Computed values

RbCuTe [No. 187] | TASK | CBM effective mass 0.15 m_e
MgScAuCu [No. 216] | MACE-MPA-0 (machine-learned potential) | E_f -0.49 eV per atom
Sn2ZrS4Se2 [No. 156] | r2SCAN+D3(BJ) | frequency of the lowest Γ-point optical mode (negative values denote imaginary frequencies) 21.96 cm⁻¹
AgCd2InS4 [No. 121] | HSE06 hybrid DFT | calculated energy gap 1.76 eV
CsMgSbBr6 [No. 149], under 3 GPa | HISS | frequency of the lowest Γ-point optical mode (negative values denote imaginary frequencies) -28.25 cm⁻¹
Sr2Al2O5 [No. 12] | r2SCAN meta-GGA | CBM effective mass 0.39 m_e
BaB2SiS6 [No. 1] | GLLB-SC | calculated energy gap 4.75 eV
CuHg2AlSeS3 [Cm] | PET-OMAD-S (machine-learned potential) | S-wave velocity of the polycrystalline material 1.832 km/s | Debye temperature derived from elastic moduli 218.5 K
ordered Cs1.5Rb0.5Te [No. 115] | GGA-PBEsol (remark: without LO-TO splitting) | highest phonon wavenumber at q = 0 (without LO–TO splitting) 80 cm⁻¹
Mg3Hf2TiIr3Al3 [No. 44], (001) plane strained biaxially by +0.75% | r2SCAN meta-GGA | average volume per atom 16.0 A^3/atom
Ga2AlP2Sb [No. 44] | GGA-PBEsol | E_f -0.30 eV per atom
CaHfPt2 [No. 123] | r2SCAN+rVV10 | average volume per atom 19.7 A^3/atom
H2HgNCl [No. 51], +1% uniaxial strain parallel to [010] | HSE06+D3 | calculated energy gap 3.85 eV
Zn3TeO2 [Cmc21] | r2SCAN meta-GGA | D_calc 6.216 g cm⁻³ | mean nearest-neighbour distance 2.109 Å | lattice parameter along the a axis 10.85 Å | b lattice parameter 6.099 Å | cell length c 5.745 Å | mean bond length at the O site for 4-fold coordination 2.010 Å
AgGaSnS4 [No. 82] | PET-OMAD-S (machine-learned potential) | average volume per atom 23.3 A^3/atom
D03 Cu3Al, -1.5% uniaxial strain parallel to [111] | HSE06 hybrid DFT | calculated energy gap 0.00 eV